Simulation summary

Crystal & Space group & Method & Remark & Alloy formation enthalpy from the C2/m parent compounds H$_{4}$MnO$_{2}$Cl$_{2}$ and H$_{4}$MnS$_{2}$Cl$_{2}$ [meV/atom] \\
\hline
H$_{4}$MnSOCl$_{2}$ & C2 & SCAN & doubtful: it includes the strain energy of another functional's geometry & 16.99 \\